{"compound": "BiNiO(AsO4)", "space_group": "P-1", "method": "r2SCAN+U", "average vibrational frequency of the bismuth atoms [cm^-1]": 110, "average vibrational frequency of the nickel atoms [cm^-1]": 216, "average vibrational frequency of the arsenic atoms [cm^-1]": 329, "average vibrational frequency of the oxygen atoms [cm^-1]": 449}
{"compound": "Li4UO5", "space_group": "I4/m", "method": "r2SCAN", "average vibrational frequency of the lithium atoms [cm^-1]": 332, "average vibrational frequency of the uranium atoms [cm^-1]": 165, "average vibrational frequency of the oxygen atoms [cm^-1]": 374}
{"compound": "orthorhombic GdMn2O5", "method": "r2SCAN+U", "average vibrational frequency of the gadolinium atoms [cm^-1]": 138, "average vibrational frequency of the manganese atoms [cm^-1]": 319, "average vibrational frequency of the oxygen atoms [cm^-1]": 457}
{"compound": "melilite-type Nd2Be2SiO7", "method": "r2SCAN", "average vibrational frequency of the neodymium atoms [cm^-1]": 149, "average vibrational frequency of the beryllium atoms [cm^-1]": 659, "average vibrational frequency of the silicon atoms [cm^-1]": 586, "average vibrational frequency of the oxygen atoms [cm^-1]": 483}
{"compound": "YMnTe3", "space_group": "P21/m", "method": "r2SCAN+rVV10", "average vibrational frequency of the yttrium atoms [cm^-1]": 119, "average vibrational frequency of the manganese atoms [cm^-1]": 145, "average vibrational frequency of the tellurium atoms [cm^-1]": 94}
{"compound": "ordered CdTe0.75Se0.25", "space_group": "R3m", "method": "r2SCAN+rVV10", "average vibrational frequency of the cadmium atoms [cm^-1]": 96, "average vibrational frequency of the tellurium atoms [cm^-1]": 108, "average vibrational frequency of the selenium atoms [cm^-1]": 135}
{"compound": "α-PbCl2-type manganous fluoride", "method": "r2SCAN+U", "average vibrational frequency of the manganese atoms [cm^-1]": 183, "average vibrational frequency of the fluorine atoms [cm^-1]": 277}
{"compound": "SrAg(SO4)2", "space_group": "P-1", "method": "r2SCAN", "average vibrational frequency of the silver atoms [cm^-1]": 130, "average vibrational frequency of the strontium atoms [cm^-1]": 99, "average vibrational frequency of the sulfur atoms [cm^-1]": 661, "average vibrational frequency of the oxygen atoms [cm^-1]": 494}
{"compound": "MgZnSi2O6", "space_group": "C2/c", "method": "r2SCAN", "average vibrational frequency of the magnesium atoms [cm^-1]": 315, "average vibrational frequency of the zinc atoms [cm^-1]": 190, "average vibrational frequency of the silicon atoms [cm^-1]": 594, "average vibrational frequency of the oxygen atoms [cm^-1]": 520}
{"compound": "Cu2Al6O5(BO3)4", "space_group": "Cm", "method": "r2SCAN", "average vibrational frequency of the copper atoms [cm^-1]": 202, "average vibrational frequency of the aluminum atoms [cm^-1]": 435, "average vibrational frequency of the boron atoms [cm^-1]": 919, "average vibrational frequency of the oxygen atoms [cm^-1]": 548}
{"compound": "Cs3Ho2Br9", "space_group": "R-3c", "method": "r2SCAN+rVV10", "average vibrational frequency of the cesium atoms [cm^-1]": 46, "average vibrational frequency of the holmium atoms [cm^-1]": 110, "average vibrational frequency of the bromine atoms [cm^-1]": 96}
{"compound": "Ba4PdO6", "space_group": "R-3c", "method": "r2SCAN", "average vibrational frequency of the barium atoms [cm^-1]": 105, "average vibrational frequency of the palladium atoms [cm^-1]": 233, "average vibrational frequency of the oxygen atoms [cm^-1]": 339}
{"compound": "WSe2", "space_group": "P-6m2", "method": "r2SCAN+rVV10", "average vibrational frequency of the tungsten atoms [cm^-1]": 166, "average vibrational frequency of the selenium atoms [cm^-1]": 201}
{"compound": "PbBi2Po2S2", "space_group": "R-3m", "method": "r2SCAN+rVV10", "average vibrational frequency of the lead atoms [cm^-1]": 58, "average vibrational frequency of the bismuth atoms [cm^-1]": 72, "average vibrational frequency of the polonium atoms [cm^-1]": 75, "average vibrational frequency of the sulfur atoms [cm^-1]": 159}
{"compound": "C7H10O5", "space_group": "P1", "method": "r2SCAN+rVV10", "average vibrational frequency of the carbon atoms [cm^-1]": 890, "average vibrational frequency of the hydrogen atoms [cm^-1]": 1725, "average vibrational frequency of the oxygen atoms [cm^-1]": 515}
{"compound": "Cu2Si2AsP3", "space_group": "C2", "method": "r2SCAN", "average vibrational frequency of the copper atoms [cm^-1]": 160, "average vibrational frequency of the silicon atoms [cm^-1]": 324, "average vibrational frequency of the arsenic atoms [cm^-1]": 172, "average vibrational frequency of the phosphorus atoms [cm^-1]": 297}
{"compound": "CoU2O6", "space_group": "P321", "method": "r2SCAN+U", "average vibrational frequency of the cobalt atoms [cm^-1]": 194, "average vibrational frequency of the uranium atoms [cm^-1]": 145, "average vibrational frequency of the oxygen atoms [cm^-1]": 365}
{"compound": "Sn2WO5", "space_group": "P2_1/c", "method": "r2SCAN+rVV10", "average vibrational frequency of the tin atoms [cm^-1]": 123, "average vibrational frequency of the tungsten atoms [cm^-1]": 193, "average vibrational frequency of the oxygen atoms [cm^-1]": 434}
{"compound": "C8H6O2N2S4", "space_group": "P-1", "method": "r2SCAN+rVV10", "average vibrational frequency of the carbon atoms [cm^-1]": 838, "average vibrational frequency of the hydrogen atoms [cm^-1]": 1660, "average vibrational frequency of the oxygen atoms [cm^-1]": 488, "average vibrational frequency of the nitrogen atoms [cm^-1]": 800, "average vibrational frequency of the sulfur atoms [cm^-1]": 287}
{"compound": "CaCo2As2", "space_group": "I4/mmm", "method": "r2SCAN", "average vibrational frequency of the calcium atoms [cm^-1]": 169, "average vibrational frequency of the cobalt atoms [cm^-1]": 196, "average vibrational frequency of the arsenic atoms [cm^-1]": 187}
{"compound": "SrCo2V2O8 (strontium cobalt vanadate)", "space_group": "I4_1cd", "method": "r2SCAN+U", "average vibrational frequency of the strontium atoms [cm^-1]": 102, "average vibrational frequency of the cobalt atoms [cm^-1]": 205, "average vibrational frequency of the vanadium atoms [cm^-1]": 417, "average vibrational frequency of the oxygen atoms [cm^-1]": 430}
{"compound": "α′-aluminum trihydride", "method": "r2SCAN", "average vibrational frequency of the aluminum atoms [cm^-1]": 306, "average vibrational frequency of the hydrogen atoms [cm^-1]": 1136}
{"compound": "KV(HPO3)2", "space_group": "Cmc2_1", "method": "r2SCAN+U", "average vibrational frequency of the potassium atoms [cm^-1]": 107, "average vibrational frequency of the vanadium atoms [cm^-1]": 299, "average vibrational frequency of the hydrogen atoms [cm^-1]": 1488, "average vibrational frequency of the phosphorus atoms [cm^-1]": 586, "average vibrational frequency of the oxygen atoms [cm^-1]": 477}
{"compound": "La2CoGaO6", "space_group": "R-3", "method": "r2SCAN+U", "average vibrational frequency of the lanthanum atoms [cm^-1]": 134, "average vibrational frequency of the cobalt atoms [cm^-1]": 335, "average vibrational frequency of the gallium atoms [cm^-1]": 244, "average vibrational frequency of the oxygen atoms [cm^-1]": 409}
{"compound": "Gd2W4O15", "space_group": "P2_1/c", "method": "r2SCAN", "average vibrational frequency of the gadolinium atoms [cm^-1]": 135, "average vibrational frequency of the tungsten atoms [cm^-1]": 201, "average vibrational frequency of the oxygen atoms [cm^-1]": 453}
{"compound": "InGaSiF6", "space_group": "P3m1", "method": "r2SCAN", "average vibrational frequency of the indium atoms [cm^-1]": 47, "average vibrational frequency of the gallium atoms [cm^-1]": 72, "average vibrational frequency of the silicon atoms [cm^-1]": 542, "average vibrational frequency of the fluorine atoms [cm^-1]": 318}
{"compound": "HfTe5 (hafnium pentatelluride)", "space_group": "Cmcm", "method": "r2SCAN+rVV10", "centroid of the phonon DOS [cm^-1]": 104, "TD derived from the average phonon frequency [K]": 199, "width of the widest forbidden frequency range between phonon bands [cm^-1]": 30, "zero-point energy [meV per atom]": 19.3, "cv at 298 K [J g⁻¹ K⁻¹]": 0.179}
{"compound": "CuC2NH2Br", "space_group": "P-1", "method": "r2SCAN+rVV10", "average vibrational frequency of the copper atoms [cm^-1]": 113, "average vibrational frequency of the carbon atoms [cm^-1]": 850, "average vibrational frequency of the nitrogen atoms [cm^-1]": 714, "average vibrational frequency of the hydrogen atoms [cm^-1]": 1669, "average vibrational frequency of the bromine atoms [cm^-1]": 106}
{"compound": "DyCo2B2", "space_group": "I4/mmm", "method": "r2SCAN", "average vibrational frequency of the dysprosium atoms [cm^-1]": 112, "average vibrational frequency of the cobalt atoms [cm^-1]": 274, "average vibrational frequency of the boron atoms [cm^-1]": 528}
{"compound": "MnAl2TeO8", "space_group": "Cmmm", "method": "r2SCAN+U", "average vibrational frequency of the manganese atoms [cm^-1]": 356, "average vibrational frequency of the aluminum atoms [cm^-1]": 399, "average vibrational frequency of the tellurium atoms [cm^-1]": 268, "average vibrational frequency of the oxygen atoms [cm^-1]": 516}
{"compound": "Ba(OH)I·4H2O", "space_group": "P-1", "method": "r2SCAN+rVV10", "average vibrational frequency of the barium atoms [cm^-1]": 92, "average vibrational frequency of the oxygen atoms [cm^-1]": 365, "average vibrational frequency of the hydrogen atoms [cm^-1]": 1637, "average vibrational frequency of the iodine atoms [cm^-1]": 56}
{"compound": "chalcopyrite cadmium germanium diarsenide", "method": "r2SCAN+rVV10", "average vibrational frequency of the cadmium atoms [cm^-1]": 101, "average vibrational frequency of the germanium atoms [cm^-1]": 187, "average vibrational frequency of the arsenic atoms [cm^-1]": 175}